Computed values

[rev-vdW-DF2] conversion of the ring species cyclo[CH₂CH₂CH₂CH₂CH₂CH]* to cyclo[CH₂CH₂CH₂CH₂CHCH]* with release of H* onto Rh(100) (remark: not checked against measurements): reaction energy E_rxn, non-interacting separate adsorbates = -0.38 eV
[optB88-vdW//rev-vdW-DF2] the reaction C2H6* → 2 CH3* on Pt(111) (remark: not checked against measurements): reaction energy E_rxn, non-interacting separate adsorbates = -0.04 eV
[rev-vdW-DF2 on r2SCAN+rVV10 geometries] amorphous Zr2Al2O7, reaction Zr-O + HCl → Zr-Cl + H-O of one molecule with one Zr-O bond, lowest found in a search over such bonds (remark: the same calculation in r2SCAN+rVV10 missed its lab check on reaction energies; a learned potential made the glass; the search is unsure in glasses with a metal; the attacked bond doesn't fully break): overall reaction energy from the free gas molecule and guest-free glass to the product (negative if downhill) = 0.01 eV
[RPBE//rev-vdW-DF2] surface reaction of adsorbed NH₃ with adsorbed F, giving adsorbed NH₂ and HF, on the Al-terminated (110) face of D0₂₃-type ZrAl₃ (remark: not checked against measurements): reaction energy E_rxn, non-interacting separate adsorbates = 0.99 eV